Computed values

HSE06+D3(BJ) gives SiTe in Cmc21 ((010)-plane biaxial strain: -1%) (remark: without LO-TO splitting) a top zone-centre optical mode of 554 1/cm.

Stillinger-Weber (force field) predicts that HgCd5S4Te2 in R3 (remark: without LO-TO splitting) has a top zone-centre optical mode of 352 1/cm.